Computed values

- tetragonal CdHg$_{3}$Se$_{4}$ (I$\bar{4}$2m), Cl substitutional on Se (Cl$_{\mathrm{Se}}$), site fraction 1/16: r2SCAN+rVV10 theoretical electronic gap between occupied and empty levels 0.000 eV
- SnGe4Te5 (Cm), (010) surface, 4.2 Å film: r2SCAN+rVV10 CBM depth below vacuum 3.98 eV